Simulation summary

- cubic perovskite CaHfO₃ (No. 221): PW91 theoretical minimum direct energy gap 4.047 eV
- TiSnSi₂O₈ (No. 115), fixed SnSi₂GeO₈ cell: HSE03 theoretical minimum direct energy gap 5.435 eV
- ZrSi₃O₈ (No. 156): r²SCAN+rVV10 theoretical minimum direct energy gap 4.856 eV
- Mg₂ZrGeN₄ (No. 8): HSE06@PBE theoretical minimum direct energy gap 1.112 eV
- HfPbSi₂O₈ (No. 47), P = 7.5 GPa: DFT-LDA theoretical minimum direct energy gap 0.320 eV
- SnGeSi2O8 (Pmmm), +1.6% uniaxial strain along [010]: HSE06@PBE theoretical minimum direct energy gap 4.153 eV
- GaS, sheet: GGA-PBEsol theoretical minimum direct energy gap 2.842 eV
- BN, sheet, -0.75% biaxial strain in its plane: HSE06@PBE theoretical minimum direct energy gap 6.188 eV
- WMo2S4Se2 (P3m1): PBE0@PBE theoretical minimum direct energy gap 2.308 eV
- ScGaB₂N₄ (No. 111): PBEsol0 theoretical minimum direct energy gap 4.576 eV
- Cs₃CdBr₅ (No. 140): HSE theoretical minimum direct energy gap 4.328 eV
- BaSr₂MgGe₂O₈ (No. 164), biaxially strained by -4.5% in the (0001) plane: r²SCANh theoretical minimum direct energy gap 5.479 eV
- Ga₃Al₂P₅ (No. 119): LAK theoretical minimum direct energy gap 2.267 eV
- B1 CaS, +2% strain along the [001] axis, no transverse cell relaxation: GW (G0W0@LDA) theoretical minimum direct energy gap 5.129 eV; vs experiment: unstrained CaS (Fm-3m): smallest direct gap = 5.3 eV
- tetragonal ZnF₂: r²SCAN theoretical minimum direct energy gap 4.466 eV; vs experiment: band gap = 7.0 eV
- InGaC₃N₆ (No. 161): DFT-LDA theoretical minimum direct energy gap 1.933 eV
- HgMg₂SeTe₂ (No. 156), under biaxial strain of +2.4% in the (0001) plane, other dimensions fixed: HSE06@PBE theoretical minimum direct energy gap 1.083 eV
- PbAs2S4 (Pnma), -1.5% uniaxial strain along [001]: HSE06@PBE theoretical minimum direct energy gap 1.546 eV
- MgCd₄S₃Se₂ (No. 8): PBE0@PBE theoretical minimum direct energy gap 1.589 eV
- Al₂PAs (No. 115), +1.5% shear, axes [100] and [001]: PBE0 theoretical minimum direct energy gap 2.892 eV
- LiCaBr3 (Pm-3m): GW (G0W0@LDA) theoretical minimum direct energy gap 5.318 eV
- Si₂GeN₄ (No. 1), +1% uniaxial deformation along [010]: HSE06@PBE theoretical minimum direct energy gap 5.250 eV
- Sn2S3Te (C2), at 1 GPa: GLLB-SC theoretical minimum direct energy gap 2.423 eV
- CaZrTa₂O₈ (No. 5), biaxially strained by -1% in the (100) plane: GGA-PBEsol theoretical minimum direct energy gap 3.651 eV